Simulation summary

We ran r2SCAN on Mo3Si (Pm-3n, no. 223) (Cr3Si prototype, [100] tensile loading, all other stresses zero) and found that its volumetric strain at a tensile strain of 1% is 0.5 %, its volumetric strain at a tensile strain of 2.5% is 1.4 %, its volumetric strain at a tensile strain of 5% is 2.8 %, its volumetric strain at a tensile strain of 7.5% is 4.2 %, its volumetric strain at a tensile strain of 10% is 5.7 % and its volumetric strain at a tensile strain of 12.5% is 7.2 %.

We ran r2SCAN on SiO2 (P41212, no. 92) (tetragonal α-cristobalite, [100] shear on (010) planes, relaxed in all other stresses) and found that its shear-induced dilatation at 1.4% shear strain is 0.0 %, its shear-induced dilatation at 3.5% shear strain is 0.0 %, its shear-induced dilatation at 7% shear strain is -0.8 %, its shear-induced dilatation at 10.5% shear strain is -1.7 %, its shear-induced dilatation at 14% shear strain is -2.8 % and its shear-induced dilatation at 17.5% shear strain is -4.1 %.

We ran r2SCAN on NbSi2 (P6222) (C40 structure, in tension along [10-10], other stresses relaxed) and found that its volumetric strain at a tensile strain of 1% is 0.7 %, its volumetric strain at a tensile strain of 2.5% is 1.7 %, its volumetric strain at a tensile strain of 5% is 3.5 %, its volumetric strain at a tensile strain of 7.5% is 5.2 %, its volumetric strain at a tensile strain of 10% is 6.9 % and its volumetric strain at a tensile strain of 12.5% is 8.5 %.

When an ordered alloy with P substituting for 1 of 16 W atoms in W (Im-3m, no. 229) (charge-neutral W15P cell with Pm-3m symmetry, uniaxial tensile loading along [100], all other stress components relaxed to zero) is calculated with r2SCAN, the volumetric strain at a tensile strain of 13.9% is 4.0 %, the volumetric strain at a tensile strain of 15% is 4.1 %, the volumetric strain at a tensile strain of 16.2% is 4.1 % and the volumetric strain at a tensile strain of 17.5% is 4.1 %.

We ran r2SCAN on an ordered alloy with Bi substituting for 1 of 8 P atoms in InP (F-43m, no. 216) (F-43m In8P7Bi cell, zero net charge, [111] tensile loading, transverse and shear stresses relaxed) and found that its volumetric strain at a tensile strain of 15% is 10.3 %, its volumetric strain at a tensile strain of 16.2% is 11.5 % and its volumetric strain at a tensile strain of 17.5% is 12.8 %.

When SiC (P63mc, no. 186) (wurtzite, (0001)[1-100] shear, all other stress components relaxed) is calculated with r2SCAN, the shear-induced dilatation at 1.4% shear strain is 0.0 %, the shear-induced dilatation at 3.5% shear strain is 0.0 %, the shear-induced dilatation at 7% shear strain is 0.0 %, the shear-induced dilatation at 10.5% shear strain is -0.1 %, the shear-induced dilatation at 14% shear strain is -0.2 % and the shear-induced dilatation at 17.5% shear strain is -0.4 %.

We ran r2SCAN on RuSi (Pm-3m, no. 221) (relaxed shear on the (110) plane in the [001] direction at a fixed hydrostatic pressure of −2 GPa, stress and strain measured from equilibrium at that pressure) and found that its shear-induced dilatation at 1.4% shear strain is 0.0 %, its shear-induced dilatation at 3.5% shear strain is 0.1 %, its shear-induced dilatation at 7% shear strain is 0.4 % and its shear-induced dilatation at 10.5% shear strain is 0.9 %.

When VC (Fm-3m, no. 225) (stretched along [111], otherwise unconstrained) is calculated with r2SCAN (remark: run without spin, though a magnetic state lies lower at the highest stress; past the first instability in r2SCAN), the volumetric strain at a tensile strain of 25% is 12.8 %, the volumetric strain at a tensile strain of 27.5% is 13.7 %, the volumetric strain at a tensile strain of 30% is 14.7 %, the volumetric strain at a tensile strain of 32.5% is 15.3 %, the volumetric strain at a tensile strain of 35% is 15.6 % and the volumetric strain at a tensile strain of 37.5% is 15.8 %.

When TaN (P-62m) (ε-phase structure, in shear on (11-20) along [0001], other stresses relaxed) is calculated with r2SCAN, the shear-induced dilatation at 1.4% shear strain is 0.0 %, the shear-induced dilatation at 3.5% shear strain is 0.1 %, the shear-induced dilatation at 7% shear strain is 0.4 %, the shear-induced dilatation at 10.5% shear strain is 0.9 %, the shear-induced dilatation at 14% shear strain is 1.6 % and the shear-induced dilatation at 17.5% shear strain is 2.5 %.

We ran r2SCAN on an ordered alloy with O substituting for 1 of 8 N atoms in TiN (Fm-3m, no. 225) (neutral Ti8N7O cell of symmetry Fm-3m, in tension along [100], other stresses relaxed) and found that its volumetric strain at a tensile strain of 12.5% is 8.1 %, its volumetric strain at a tensile strain of 15% is 9.6 % and its volumetric strain at a tensile strain of 17.5% is 11.1 %.

When TiAl3 (I4/mmm) (D022 structure, in tension along [110], other stresses relaxed) is calculated with r2SCAN (remark: run without spin, though a magnetic state lies lower at the highest stress), the volumetric strain at a tensile strain of 15% is 10.5 %, the volumetric strain at a tensile strain of 17.5% is 11.7 % and the volumetric strain at a tensile strain of 20% is 12.5 %.